TiAl(001) on top of Bi2MgO6(100), lattice match 3
functional: r2SCAN+rVV10
remark: this method failed a lab check: work of separation
work of separation: 7.60 J/m²

RbLaO2(10-14)/Si(110) heterointerface, lattice match 2
functional: r2SCAN+rVV10 with HSE06 band edges
valence offset (film less substrate): -1.31 eV
conduction offset (film less substrate): 2.32 eV